A potassium dopant on a lithium site (K$_{\mathrm{Li}}$) in ferroelectric LiNbO$_{3}$ [R3c] was studied in DD-RSH-CAM (remark: a further charge may be stable), where its lower end of the stable charge-state range equals 0.00 e.

Within HSE06, Li on Sr's site in Aurivillius-phase SrBi2Ta2O9 [Cmc21] (remark: not checked against measurements) is found to have a lower end of the stable charge-state range of -1 e.